Computed values

Q: What does DFT (PBEsol) give for Ta2I (C2/m)?
A: The volume is 20.4 Å³ per atom.

Q: What does DFT (PBE) give for orthorhombic MoWN2 (Imm2, orthorhombic) (under uniaxial strain of -2.4% in the [010] direction)?
A: The volume is 10.2 Å³ per atom.

Task: estimate the r²SCAN+D3(BJ) result for hexagonal ReSSe (P-6m2, hexagonal).
Answer: volume 19.1 Å³ per atom

Q: What does PET-OMat-S (machine-learned potential) give for orthorhombic Ni3Pt (Cmmm, orthorhombic)?
A: The volume is 12.2 Å³ per atom.

Task: estimate the DFT (PBEsol) result for rhombohedral CrTiC2 (R-3m, rhombohedral) (+1.5% (11-20) biaxial strain).
Answer: volume 9.1 Å³ per atom

Q: What does GFN1-xTB (tight binding) give for orthorhombic SnSi3Ge4 (Amm2, orthorhombic) (+2.4% (001) biaxial strain)?
A: The volume is 24.6 Å³ per atom.

Task: estimate the WC result for tetragonal Ru2LaP2 (I4/mmm, tetragonal) (+1.2% (110) biaxial strain).
Answer: volume 17.6 Å³ per atom

Task: estimate the rev-vdW-DF2 result for AlB2N3 (C2/m).
Answer: volume 10.4 Å³ per atom